Q: What does HSE06 give for rhombohedral Co6W7 (space group #166) (-2.4% biaxial strain in the (10-10) plane)?
A: The calculated band gap is 0.00 eV.

Task: estimate the SCAN0 result for CsKGe2Sb2 (space group P3m1).
Answer: calculated band gap 1.19 eV

Task: estimate the HSE06 result for trigonal IrRu2O6 (space group #164) (+1.6% biaxial strain in the (0001) plane).
Answer: electronic DOS in a window of about ±0.2 eV centered on the Fermi energy 0.224 states/eV per atom

Q: What does PBEsol give for trigonal Pt2MoSe5Te (space group #156)?
A: The calculated band gap is 0.00 eV.

Q: What does HSE06 give for tetragonal lithium tetrachlorogallate (space group #82) (at 1 GPa)?
A: The cell parameter a is 5.458 angstrom and the ρ is 2.387 g/cc.

Q: What does rev-vdW-DF2 give for tetragonal Pt5CoSi3 (space group #119) (remark: doubtful: it includes the strain energy of another functional's geometry)?
A: The E_form is -0.62 eV/atom.

Task: estimate the r²SCAN+D3(BJ) result for triclinic C4H20B4Cl2N2O6 (space group #2) (at 0.5 GPa).
Answer: volume 8.9 A^3/atom

Q: What does r²SCAN give for trigonal ZrNb2Pb3O9 (space group #164)?
A: The volume is 13.7 A^3/atom.

Q: What does MACE-MPA-0 (machine-learned potential) give for NiSeO3 (space group Pnma) (-3% biaxial strain in the (001) plane) (remark: not the ground state)?
A: The volume is 11.1 A^3/atom.

Q: What does MS0 give for orthorhombic ordered Hg0.5Zn0.5Se (space group #46) (remark: doubtful: it includes the strain energy of another functional's geometry)?
A: The total-energy difference E − E(ordered R3m) is -6.321 meV atom⁻¹.

Q: What does r²SCAN+D4 give for orthorhombic elemental chlorine (space group #64) (+0.75% uniaxial strain along [100])?
A: The calculated band gap is 3.09 eV.

Task: estimate the r²SCAN result for hexagonal Bi2NiMn6 (space group #189) (remark: doubtful).
Answer: net magnetic moment μ 0.05 μB/atom